Task: estimate the HSE06 result for MgCdZn2Te2S2 (P2) (remark: doubtful: it includes the strain energy of another functional's geometry).
Answer: energy of mixing from MgCdZn2S4 and MgCdZn2Te4 in the P-42m structure 53.11 meV/atom

Q: What does HSE06 give for Zn$_{2}$CdMgTeS$_{3}$ (No. 8) (remark: doubtful: it includes the strain energy of another functional's geometry)?
A: The energy of mixing from MgCdZn2S4 and MgCdZn2Te4 in the P-42m structure is 44.19 meV/atom.